At the DFT (PBEsol) level, the (110) surface of tetragonal W3MoCr2 (P4/mmm, #123) (4.3 Å thick film) shows a density of states N(E) averaged over approximately E_F ± 0.2 eV of 1.176 states/eV per atom.